First-principles data

amorphous Si<sub>3</sub>N<sub>4</sub> with 4.3×10¹⁴ cm⁻² NH<sub>2</sub> and 4.3×10¹⁴ cm⁻² NH, reaction N-H* + Ru(EtCp)2 → N-Ru(EtCp)* + EtCpH (Ru(EtCp)2 = bis(ethylcyclopentadienyl)ruthenium) at a full inhibitor layer of benzotriazole (bound by benzotriazole + NH2* → C6H4N3* + NH3; 3.4 per nm²), 1.16 nm² periodic slab, gas held at 10 Pa / transition-state theory on rev-vdW-DF2//r²SCAN+rVV10 (remark: not checked against measurements; a structure isn't fully relaxed; from a constrained structure, not a true saddle; its edge-sharing tetrahedra may be unusually reactive; one patch of a glass that a learned potential made; the final products' energy is unknown; the slab has a lower form; with estimated vibrations) / log₁₀ of the net reaction rate per surface site (s⁻¹) at 150 °C, side reactions ignored -70.9 / log₁₀ of the net reaction rate per surface site (s⁻¹) at 250 °C, side reactions ignored -57.7 / log₁₀ of the net reaction rate per surface site (s⁻¹) at 350 °C, side reactions ignored -48.6
Cu(111) (clean surface), reaction AlMe3 → C3H8Al* + H* (by C-H scission; AlMe3 = trimethylaluminium) at a full inhibitor layer of butanethiol (bound by BuSH → C4H9S* + ½ H2; 6.1 per nm²), less one molecule per cell,, 1.48 nm² periodic slab, gas held at 10 Pa / transition-state theory on rev-vdW-DF2//r²SCAN+rVV10 (remark: not checked against measurements; an unconfirmed saddle; assumes that the H is carried off; with estimated vibrations) / log₁₀ of the net reaction rate per surface site (s⁻¹) at 150 °C, side reactions ignored -9.6 / log₁₀ of the net reaction rate per surface site (s⁻¹) at 250 °C, side reactions ignored -7.8 / log₁₀ of the net reaction rate per surface site (s⁻¹) at 350 °C, side reactions ignored -6.6
Ru(0001) (clean surface), reaction [C5H7N2]* + Ru(tmm)(CO)3 → [C5H7N2]Ru(tmm)(CO)2* + CO (Ru(tmm)(CO)3 = tricarbonyl(trimethylenemethane)ruthenium) at a full inhibitor layer of 1,3-dimethylimidazol-2-ylidene (bound by IMe → C5H7N2* + ½ H2; 3.8 per nm²), 1.57 nm² periodic slab, gas held at 10 Pa / transition-state theory on rev-vdW-DF2//r²SCAN+rVV10 (remark: not checked against measurements; from a constrained structure, not a true saddle; the final products' energy is unknown; with estimated vibrations) / log₁₀ of the net reaction rate per surface site (s⁻¹) at 150 °C, side reactions ignored -50.3 / log₁₀ of the net reaction rate per surface site (s⁻¹) at 250 °C, side reactions ignored -40.9 / log₁₀ of the net reaction rate per surface site (s⁻¹) at 350 °C, side reactions ignored -34.5
amorphous SiO<sub>2</sub> with 4.1 OH/nm², reaction O-H* + Ru(cymene)(chd) → O-Ru(cymene)(chd·H)* (Ru(cymene)(chd) = (1,3-cyclohexadiene)(p-cymene)ruthenium) at a full inhibitor layer of bis(dimethylamino)dimethylsilane (bound by SiMe2(NMe2)2 + H* → SiC4H12N* + C2H7N; 2.1 per nm²), 1.45 nm² periodic slab, gas held at 10 Pa / transition-state theory on optB88-vdW//r²SCAN+rVV10 (remark: not checked against measurements; an unconfirmed saddle; one patch of a glass that a learned potential made; the product can fall back, so it assumes a further step that takes 1 s; the slab has a lower form; with estimated vibrations) / log₁₀ of the net reaction rate per surface site (s⁻¹) at 150 °C, side reactions ignored -21.9 / log₁₀ of the net reaction rate per surface site (s⁻¹) at 250 °C, side reactions ignored -20.8 / log₁₀ of the net reaction rate per surface site (s⁻¹) at 350 °C, side reactions ignored -20.1
bare W(110), reaction Hf(NMe2)4 → C8H23HfN4* + H* (by C-H scission; Hf(NMe2)4 = tetrakis(dimethylamido)hafnium) at a full inhibitor layer of benzenethiol (bound by PhSH → C6H5* + S* + ½ H2; 2.0 per nm²), less one molecule per cell,, 1.48 nm² cell, gas at 10 Pa / transition-state theory on r²SCAN+rVV10 (remark: not checked against measurements; assumes that the H is carried off; with estimated vibrations) / log₁₀ of the net reaction rate per surface site (s⁻¹) at 150 °C, side reactions ignored 4.1 / log₁₀ of the net reaction rate per surface site (s⁻¹) at 250 °C, side reactions ignored 4.1 / log₁₀ of the net reaction rate per surface site (s⁻¹) at 350 °C, side reactions ignored 3.8
amorphous HfO<sub>2</sub> with 6.7 OH/nm², reaction O-H* + Hf(MeCp)2Me2 → O-Hf(MeCp)2Me* + CH4 (Hf(MeCp)2Me2 = dimethylbis(methylcyclopentadienyl)hafnium) at a full inhibitor layer of butanethiol (bound by BuSH + OH* → C4H9S* + H2O; 3.3 per nm²), less one molecule per cell,, 1.19 nm² periodic slab, gas held at 10 Pa / transition-state theory on ωB97M-V//r²SCAN+rVV10 (remark: not checked against measurements; one patch of a glass that a learned potential made; with estimated vibrations) / log₁₀ of the net reaction rate per surface site (s⁻¹) at 150 °C, side reactions ignored 3.4 / log₁₀ of the net reaction rate per surface site (s⁻¹) at 250 °C, side reactions ignored 2.3 / log₁₀ of the net reaction rate per surface site (s⁻¹) at 350 °C, side reactions ignored 1.5
amorphous Al<sub>2</sub>O<sub>3</sub> with 7.2 OH/nm², reaction CH3S* + H* → MeSH at a full inhibitor layer of methanethiol (bound by MeSH + OH* → CH3S* + H2O; 4.5 per nm²), 1.11 nm² of surface per supercell / transition-state theory on rev-vdW-DF2//r²SCAN+rVV10 (remark: r2SCAN+rVV10 missed its lab check on layers' densities and losses; an unconfirmed saddle; one patch of a glass that a learned potential made; the slab has a lower form; with estimated vibrations) / log₁₀ of the net reaction rate per surface site (s⁻¹) at 150 °C, side reactions ignored -3.2 / log₁₀ of the net reaction rate per surface site (s⁻¹) at 250 °C, side reactions ignored 0.7 / log₁₀ of the net reaction rate per surface site (s⁻¹) at 350 °C, side reactions ignored 3.3 / log₁₀ of the net reaction rate per surface site (s⁻¹) at 450 °C, side reactions ignored 5.1
Mo(110) (clean surface), reaction Hf(OiPr)4 → Hf(OiPr)3* + OiPr* (Hf(OiPr)4 = tetraisopropoxohafnium), 1.54 nm² periodic slab, gas held at 10 Pa / transition-state theory on optB88-vdW//r²SCAN+rVV10 (remark: r2SCAN+rVV10 missed its lab check on sticking probabilities; the product can fall back, so it assumes a further step that takes 1 s) / log₁₀ of the net reaction rate per surface site (s⁻¹) at 150 °C, side reactions ignored 3.8 / log₁₀ of the net reaction rate per surface site (s⁻¹) at 250 °C, side reactions ignored 3.4 / log₁₀ of the net reaction rate per surface site (s⁻¹) at 350 °C, side reactions ignored 3.1 / log₁₀ of the net reaction rate per surface site (s⁻¹) at 450 °C, side reactions ignored 2.9
TiN (100), bare, reaction Ru(tmm)(CO)3 → Ru(tmm)(CO)2* + CO* (Ru(tmm)(CO)3 = tricarbonyl(trimethylenemethane)ruthenium) at a full inhibitor layer of 3-hexyne (bound by hexyne → C6H9* + ½ H2; 2.8 per nm²), 1.78 nm² periodic slab, gas held at 10 Pa / transition-state theory on rev-vdW-DF2//r²SCAN+rVV10 (remark: not checked against measurements; from a constrained structure, not a true saddle; its electronic state is in doubt; the product can fall back, so it assumes a further step that takes 1 s; with estimated vibrations) / log₁₀ of the net reaction rate per surface site (s⁻¹) at 150 °C, side reactions ignored -21.8 / log₁₀ of the net reaction rate per surface site (s⁻¹) at 250 °C, side reactions ignored -20.2 / log₁₀ of the net reaction rate per surface site (s⁻¹) at 350 °C, side reactions ignored -19.1
Si(100)-(2×1), with one H on each dimer atom, reaction Si-H* + Ru(dmbd)(CO)3 → Si-Ru(CO)3(dmbd·H)* (Ru(dmbd)(CO)3 = tricarbonyl(2,3-dimethylbutadiene)ruthenium), 1.18 nm² cell, gas at 10 Pa / transition-state theory on r²SCAN+rVV10 (remark: this method missed its lab check on sticking probabilities; the product can fall back, so it assumes a further step that takes 1 s; the saddle may be that of another motion) / log₁₀ of the net reaction rate per surface site (s⁻¹) at 150 °C, side reactions ignored -13.0 / log₁₀ of the net reaction rate per surface site (s⁻¹) at 250 °C, side reactions ignored -12.2 / log₁₀ of the net reaction rate per surface site (s⁻¹) at 350 °C, side reactions ignored -12.4 / log₁₀ of the net reaction rate per surface site (s⁻¹) at 450 °C, side reactions ignored -12.6
bare TiSi<sub>2</sub> (C54) (001), reaction Hf(NMe2)4 → C8H23HfN4* + H* (by C-H scission; Hf(NMe2)4 = tetrakis(dimethylamido)hafnium) at a full inhibitor layer of acetylacetone (enol) (bound by Hacac → C5H7O2* + H*; 2.6 per nm²), 1.57 nm² periodic slab, gas held at 10 Pa / transition-state theory on optB88-vdW//r²SCAN+rVV10 (remark: not checked against measurements; other bonds change too; the slab has a lower form; with estimated vibrations) / log₁₀ of the net reaction rate per surface site (s⁻¹) at 150 °C, side reactions ignored -18.3 / log₁₀ of the net reaction rate per surface site (s⁻¹) at 250 °C, side reactions ignored -16.2 / log₁₀ of the net reaction rate per surface site (s⁻¹) at 350 °C, side reactions ignored -14.7
amorphous Ta2O5 with 4.7 OH per nm², reaction [C5H7O2]* + Ru(tmm)(CO)3 → [C5H7O2]Ru(tmm)(CO)2* + CO (Ru(tmm)(CO)3 = tricarbonyl(trimethylenemethane)ruthenium) at a full inhibitor layer of acetylacetone (enol) (bound by Hacac + OH* → C5H7O2* + H2O; 3.1 per nm²), less one molecule per cell,, 1.27 nm² cell, gas at 10 Pa / transition-state theory on HSE06-D3(BJ)//r²SCAN+rVV10 (remark: not checked against measurements; one patch of a glass that a learned potential made; the slab has a lower form; with estimated vibrations) / log₁₀ of the net reaction rate per surface site (s⁻¹) at 150 °C, side reactions ignored -11.5 / log₁₀ of the net reaction rate per surface site (s⁻¹) at 250 °C, side reactions ignored -9.2 / log₁₀ of the net reaction rate per surface site (s⁻¹) at 350 °C, side reactions ignored -7.7
amorphous TiO<sub>2</sub> with 4.1 OH/nm², reaction Ru(tmm)(CO)3 → Ru(tmm)(CO)2* + CO (Ru(tmm)(CO)3 = tricarbonyl(trimethylenemethane)ruthenium) at a full inhibitor layer of 3-hexyne (bound by hexyne + H* → C6H11*; 2.7 per nm²), 1.46 nm² periodic slab, gas held at 10 Pa / transition-state theory on r²SCAN+rVV10 (remark: not checked against measurements; no saddle was found; one patch of a glass that a learned potential made; the products lie above the transition state; with estimated vibrations) / log₁₀ of the net reaction rate per surface site (s⁻¹) at 150 °C, side reactions ignored -23.4 / log₁₀ of the net reaction rate per surface site (s⁻¹) at 250 °C, side reactions ignored -18.9 / log₁₀ of the net reaction rate per surface site (s⁻¹) at 350 °C, side reactions ignored -15.8